Relaxed structures from a DFT study of one impact of a neutral 50 eV Ar atom on a free monolayer of h-BN; incident along the normal, aimed at a point 0.1 Å from the highest B atom, on a line that passes 0.10 Å from B at the top and 1.38 Å from N at the top

They can include metastable forms, forms that only their symmetry keeps from distorting, and reference structures, such as a clean host or a free molecule. Many lattices were held, and may come from another functional. Learned potentials proposed many of the starting structures, and made any amorphous part.

A slab after an impact (74 B and 75 N atoms, net moment 1 μB), relaxed in r2SCAN:
149
Lattice="18.7539 -10.8276 0 0 21.6552 0 0 0 14" pbc="T T F"
N 1.229 0.891 1.561
N 18.648 9.322 1.625
N 2.64 20.106 1.558
B 18.718 -9.361 1.73
B 3.763 -0.713 1.728
B 2.515 1.446 1.729
B 17.5 10.137 1.742
B 0.027 18.748 1.738
B 2.506 18.722 1.725
N 17.483 -10.087 1.788
N 18.739 -7.91 1.822
N 5.016 -1.456 1.82
N 3.756 0.723 1.779
N 2.498 2.903 1.822
N 17.505 7.212 1.806
B 16.257 7.94 1.833
N 16.25 9.385 1.807
N 1.259 18.017 1.781
N 3.773 18.017 1.818
B 16.237 -9.37 1.875
N 16.242 -7.928 1.92
B 17.489 -7.201 1.909
B 6.258 -0.724 1.899
N 6.254 0.719 1.906
B 5.005 1.444 1.867
N 5.001 2.888 1.912
B 1.244 3.622 1.864
B 3.752 3.614 1.903
B 17.511 5.768 1.891
N 15.007 7.219 1.91
B 15.002 10.11 1.891
N 14.995 11.553 1.915
N 0.003 15.869 1.913
N 2.509 15.864 1.914
B 1.257 16.58 1.869
B 3.761 16.58 1.904
B 5.013 18.754 1.86
N 13.749 -7.937 2.038
B 14.995 -7.21 2.005
N 17.496 -5.762 1.993
B 18.75 -5.045 2.016
B 7.506 -2.893 2.009
N 7.505 -1.447 1.978
B 8.753 -0.723 2.03
N 8.752 0.721 2.016
B 7.502 1.442 1.97
N 7.501 2.886 1.994
N 17.506 2.884 2.044
B 6.251 3.608 1.978
B 8.752 3.608 2.039
B 16.256 3.608 2.03
N 1.247 5.062 1.968
N 3.749 5.055 1.983
N 6.252 5.052 2.026
N 13.758 5.054 2.015
N 16.259 5.052 1.962
B 2.499 5.779 2.011
B 5.001 5.774 2.038
B 12.506 5.774 2.032
B 15.008 5.775 1.961
N 12.507 7.217 2.015
B 13.757 7.94 1.959
N 13.756 9.384 1.96
B 12.504 10.104 2.028
N 12.502 11.549 2.043
B 13.748 12.274 1.997
N 1.254 13.708 2.032
N 3.756 13.704 2.048
B 0.003 14.429 1.996
B 2.506 14.424 1.996
N 5.01 15.866 1.99
B 6.259 16.592 2.016
N 6.26 18.036 1.965
B 12.501 -7.217 2.122
N 14.997 -5.768 2.06
B 13.749 -5.049 2.134
B 16.246 -5.044 2.061
N 8.754 -3.613 2.086
N 16.249 -3.603 2.129
N 18.751 -3.604 2.094
B 10.001 -2.887 2.121
B 17.5 -2.884 2.138
N 10.002 -1.443 2.097
B 11.252 -0.721 2.133
N 11.253 0.723 2.113
B 10.003 1.444 2.063
B 12.504 1.445 2.128
B 15.004 1.447 2.141
B 17.505 1.443 2.123
N 10.003 2.887 2.059
N 12.505 2.889 2.092
N 15.005 2.889 2.082
B 11.255 3.609 2.072
B 13.755 3.611 2.065
N 8.754 5.051 2.068
N 11.256 5.052 2.063
B 7.503 5.773 2.077
B 10.004 5.772 2.078
N 2.5 7.22 2.083
N 5.003 7.217 2.102
N 7.504 7.215 2.132
N 10.005 7.216 2.098
B 1.25 7.941 2.117
B 3.752 7.939 2.12
B 6.254 7.937 2.141
B 8.755 7.937 2.136
B 11.256 7.938 2.065
N 11.255 9.381 2.08
B 10.005 10.101 2.138
N 2.502 11.545 2.147
B 1.252 12.267 2.111
B 3.754 12.264 2.122
B 11.254 12.269 2.122
N 6.256 13.706 2.119
B 5.008 14.425 2.054
B 7.505 14.43 2.132
N 7.507 15.873 2.093
B 8.755 16.598 2.12
N 10.004 -5.777 2.172
N 12.501 -5.774 2.16
B 11.252 -5.053 2.173
N 11.251 -3.608 2.172
N 13.75 -3.605 2.174
B 12.5 -2.885 2.181
B 15 -2.884 2.171
N 12.501 -1.44 2.18
N 15.001 -1.441 2.196
N 17.503 -1.441 2.18
B 13.751 -0.719 2.187
B 16.252 -0.719 2.186
N 13.753 0.725 2.167
N 16.253 0.724 2.166
N 1.25 9.383 2.166
N 3.752 9.381 2.167
N 6.255 9.379 2.18
N 8.756 9.38 2.167
B 0 10.105 2.17
B 2.501 10.103 2.165
B 5.004 10.101 2.176
B 7.505 10.1 2.185
N 0.001 11.548 2.152
N 5.005 11.544 2.167
N 7.505 11.543 2.187
N 10.005 11.545 2.162
B 6.256 12.265 2.161
B 8.755 12.266 2.18
N 8.755 13.71 2.175
N 11.253 13.713 2.157
B 10.003 14.434 2.173
